GeBiSbTe4 (I-4m2, #119) was studied in DFT-r2SCAN, where its V/N equals 32.9 A^3/atom.

Within DFT-PBE, Cd3Ga2SnO8 (Cm, #8) (+1% equibiaxial strain in (100)) is found to have a lattice parameter a of 18.21 Å, a b-axis length of 3.434 Å, a c lattice constant of 6.105 Å, a mass density of 6.344 g/cm³, a mean nearest-neighbor separation of 2.053 Å and a min. Cd–1NN distance of 2.169 Å.

Within PW91, Na2YTe2F (Cmmm, #65) is found to have a mh* (harmonic average over directions) of 0.680 m0.

Within PET-OMat-S (machine-learned potential), Ta2Ir (I4/mcm, #140) is found to have a GH of 70.34 GPa, an E_VRH of 191.8 GPa, an elastic stiffness constant C11 of 329.9 GPa, an elastic stiffness constant C12 of 228.6 GPa, an elastic stiffness constant C13 of 137.7 GPa and an elastic stiffness constant C33 of 440.0 GPa.

ferroelectric LiNbO3 (R3c, #161) (-0.5% equibiaxial strain in (10-10)) was studied in DFT-PBEsol, where its frequency of the lowest Γ-point optical mode (negative values denote imaginary frequencies) equals 148.9 cm-1, its one-third of the trace of the high-frequency dielectric tensor equals 5.506 and its zero-frequency electronic refractive index (directional average) equals 2.347. As measured, unstrained LiNbO3 (R3c) has an electronic permittivity of 4.5 (single crystal, at 1060 nm, square of refractive index at 1.06 um) and a refractive index of 2.3 (at 488 nm, 298 K).

Within DFT-PBE, CaGa2ZrO6 (R32, #155) (remark: doubtful: it includes the strain energy of another functional's geometry) is found to have a formation energy from the elements of -2.37 eV per atom.

GeSiO4 (P321, #150) (+2% equibiaxial strain in (0001)) was studied in DFT-PBEsol, where its calculated minimum direct band gap equals 3.778 eV.

Ag3Cu2NiSn2 (Pm) was studied in PET-OMat-S (machine-learned potential), where its bulk modulus equals 86 GPa.

Within PW91, HfMoSe4 (P-4m2, #115) is found to have a net magnetic moment μ of 0.33 μB per atom.

delta-TiN was studied in PW91, where its density of states N(E) averaged over approximately EF ± 0.2 eV equals 0.406 states/eV per atom and its mean Fermi velocity ⟨vF⟩ equals 7.282 10⁵ m/s.

AlBNSb (P-6m2, #187) was studied in DFT (LDA), where its formation energy from the elements equals 0.22 eV per atom.

RbPbI2Br (P4/mmm, #123) (at 3 GPa) was studied in DFT-PBEsol, where its V/N equals 40.5 A^3/atom.